| Crystal | Case | Method | Remark | Result |
|---|---|---|---|---|
| aluminum substituting for hafnium near the interface of amorphous HfO2 on amorphous Al2O3 | 5.5 Å into the amorphous HfO2 from interface 2, at a site bonded to 6 O | HISS | one site in one model; involves a charge at which the stack's own anions bond to each other; the same calculation in HSE06 missed its lab check | trap energy ET − EV for the +1/-1 transition, with respect to the a-HfO2 valence band 1.60 eV |
| V_O with added N near the a-HfO2/a-SiO2 interface | 2.7 Å into the amorphous HfO2 from interface 1 | HISS | one site in one model; includes a wider rearrangement of the stack; the same calculation in HSE06 missed its lab check | trap energy ET − EV for the +3/+1 transition, with respect to the a-HfO2 valence band 2.08 eV |